DFT results

Crystal	System	Method	Remark	Result
an O vacancy in a stack of amorphous Al2O3 between Mo(110) electrodes	3.7 Å from the electrode's outer plane at interface 1, in the amorphous Al2O3, at a site bonded to 3 Al, 8.9×10¹³ per cm²	r2SCAN meta-GGA	one site in one model	number of electrons transferred from the defect to the electrode (Bader) 0.84; shortest distance across the vacancy, Al-Al 3.35 Å
substitutional Si_Hf in the a-HfO₂-based stack between TiN(001) electrodes, O excess 5.2 nm⁻²	3.1 Å from the electrode's outer plane at interface 1, in the amorphous HfO2, at a site bonded to 1 N + 7 O, 8.6×10¹³ per cm²	LAK	one site in one model; the defect moves or rebonds away from this site	number of electrons transferred from the defect to the electrode (Bader) -0.05; Bader charge of the Si atom 3.34 e
H on O's site in a stack of amorphous HfO2 between TaN(001) electrodes with 4.8 more O per nm²	1.9 Å from the electrode's outer plane at interface 1, at a site bonded to 2 Hf + 1 Ta, 8.0×10¹³ per cm²	DFT (PBEsol)	one site in one model; the defect moves or rebonds away from this site	number of electrons transferred from the defect to the electrode (Bader) 0.62; Bader charge of the H atom -0.47 e
C_O in orthorhombic Hf₀.₅Zr₀.₅O₂ between TiN(111) electrodes with 5.6 extra O per nm²	1.4 Å from the outermost electrode layer at interface 1, site with 2 Hf + 3 Ti nearest neighbours, areal density 6.3×10¹³ cm⁻²	LAK	one site in one model	number of electrons transferred from the defect to the electrode (Bader) -0.70; Bader charge of the C atom -2.13 e
Y on Zr's site in a stack of monoclinic ZrO₂(010) between TiN(001) electrodes with 5.5 more O per nm²	2.9 Å from the electrode's outermost atomic layer at interface 1, bonded to 7 O, 9.2×10¹³ cm⁻²	DFT (PBEsol)	one site in one model	number of electrons transferred from the defect to the electrode (Bader) -0.37; Bader charge of the Y atom 2.17 e
interstitial H in a stack of amorphous HfO2 between W(110) electrodes with 6.2 more O per nm²	1.2 Å from the electrode's outer plane at interface 1, 8.8×10¹³ per cm²	LAK	one site in one model	number of electrons transferred from the defect to the electrode (Bader) -0.37; Bader charge of the H atom -0.47 e
Ti on Hf's site in a stack of monoclinic HfO2(001) between Ti3AlC(001) electrodes	3.0 Å from the electrode's outer plane at interface 1, at a site bonded to 6 O, 7.5×10¹³ per cm²	r2SCAN meta-GGA	one site in one model	number of electrons transferred from the defect to the electrode (Bader) -0.21; shortest bond length of the Ti atom, to O 1.93 Å; Bader charge of the Ti atom 1.96 e